BaLa2ZnS5 (I4/mcm, tetragonal), holes by HSE06 + spin-orbit coupling => peak thermoelectric power factor per relaxation time at 300 K 8.9 ×10¹⁰ W/(m K² s), peak thermoelectric power factor per relaxation time at 600 K 22 ×10¹⁰ W/(m K² s), peak thermoelectric power factor per relaxation time at 900 K 32 ×10¹⁰ W/(m K² s)
melilite-type Ho2Be2SiO7, electrons by r²SCAN + spin-orbit coupling => peak thermoelectric power factor per relaxation time at 300 K 3.1 ×10¹⁰ W/(m K² s), peak thermoelectric power factor per relaxation time at 600 K 8.0 ×10¹⁰ W/(m K² s), peak thermoelectric power factor per relaxation time at 900 K 13 ×10¹⁰ W/(m K² s)